rev-vdW-DF2 run on Ta(NH)I3 on N-terminated ε-TaN(10-11) (remark: a pose with a barely broken bond is lower; some starts fell apart, so it may be short-lived) finished: intra-adsorbate N–H bond length = 1.02 Å